Computed values

Compound  Symmetry  Case  Theory  Remark  Substitution energy [eV]
vysotskite (palladium monosulfide)  P42/m, #84  Br at the S position, 1 out of 16  MACE-MPA-0 (machine-learned potential)  -  0.5
Cu2HgSnSSe3  Cm  Cl substituting for Se (site 1 of 2), 1 in 12  r2SCAN meta-GGA  -  0.2
scheelite lanthanum orthoniobate  -  Rh at the Nb position, 1 out of 8  DFT (PBEsol)  -  9.4
Heusler FeCo2Ga  -  Pd at the Co position, 1 out of 16  SevenNet-0 (machine-learned potential)  -  0.0
MnZnGa2  P4/mmm  Hg substituting for Zn, 1 in 8  HSE06 hybrid DFT  -  0.6
ScGa5Al2N8  Cm  Si substituting for Ga (site 5 of 5), 1 in 10  mBEEF  doubtful: it includes the strain energy of another functional's geometry  0.8
NaBa2Ta3O9  P-3m1  S substituting for O (4-fold site), 1 in 18  DFT (PBEsol)  -  3.6
L12 FePd3  Pm-3m  Y substituting for Pd, 1 in 24  r²SCAN+rVV10  doubtful: it includes the strain energy of another functional's geometry  -0.9
TaRuB  Pmma, #51  Hf at the Ta position (11-fold site), 1 out of 12  r²SCAN-L  doubtful: it includes the strain energy of another functional's geometry  -0.9
Si4C3Ge  Amm2, #38  P at the Ge position, 1 out of 4  MS2  doubtful: it includes the strain energy of another functional's geometry  -1.8
Pb7SSe2Te4  P1, #1  As at the Te position (site 4 of 4), 1 out of 8  MACE-MPA-0 (machine-learned potential)  -  1.1
Sc5Te8  C2/m, #12  P at the Te position (site 2 of 3), 1 out of 16  OFR2  doubtful: it includes the strain energy of another functional's geometry  1.7
Pd2Au7  P-31m, #162  Ag at the Au position (next to 6 Au and 6 Pd), 1 out of 21  r2SCAN meta-GGA  -  0.0
Ir4Rh  C2/m, #12  Pd at the Rh position, 1 out of 6  HSE06 hybrid DFT  doubtful: it includes the strain energy of another functional's geometry  0.6
Pb4SnSeTe4  R-3m, #166  Ge at the Sn position, 1 out of 4  r²SCAN+rVV10  -  0.7
TaVFe4  F-43m  Mn substituting for Fe, 1 in 16  PET-OMat-S (machine-learned potential)  -  0.0
Ca2Ru3CoB4  P-4m2  N substituting for B (next to 4 Ru), 1 in 16  DFT (PBEsol)  -  0.1
Sc3Ge2  R-3  Ti substituting for Sc (13-fold site), 1 in 18  PET-OMat-S (machine-learned potential)  -  0.5
Na2ScO6I  R-3, #148  Te at the I position, 1 out of 4  r2SCAN meta-GGA  -  -1.4
La2Au4Ga3Si  C222, #21  In at the Au position (site 1 of 3), 1 out of 12  r2SCAN meta-GGA  -  0.2
Ti2IrGe2  C2/m, #12  As at the Ge position (4-fold site), 1 out of 12  r²SCAN+D3(BJ)-ATM  -  0.1
Ga5Al2As6Sb  R3m  Mg substituting for Al (next to 4 As), 1 in 6  PET-OMAD-S (machine-learned potential)  -  0.4
Cu3Au-type PdCu3  -  Ge at the Pd position, 1 out of 8  DFT-LDA  doubtful: it includes the strain energy of another functional's geometry  0.0
rock-salt YN  Fm-3m  Sr substituting for Y, 1 in 27  r2SCAN meta-GGA  -  3.8
Ti4Ni7Ge6  Im-3m, #229  Mn at the Ni position (6-fold site), 1 out of 14  DFT-LDA  doubtful: it includes the strain energy of another functional's geometry  -0.2
InGa4P4As  Cm, #8  Sn at the Ga position (site 3 of 4), 1 out of 12  DFT-LDA  doubtful: it includes the strain energy of another functional's geometry  1.6
roquesite (copper indium disulfide)  -  Br at the S position, 1 out of 16  r2SCAN meta-GGA  -  1.3
Hf2TiNi4Si4  Immm, #71  Co at the Ni position, 1 out of 12  r2SCAN meta-GGA  -  0.3
TiNb8  I4/mmm, #139  Mo at the Nb position (next to 6 Nb and 2 Ti), 1 out of 24  GAM  -  -0.2
L12 TiPt3  Pm-3m, #221  Mo at the Pt position, 1 out of 24  r2SCAN meta-GGA  doubtful  0.8
HfZr2N  R-3m, #166  F at the N position, 1 out of 7  DFT (PBEsol)  -  0.4
YTa2N4  Cmcm, #63  O at the N position (next to 3 Ta and 2 Y), 1 out of 24  r2SCAN meta-GGA  -  -2.4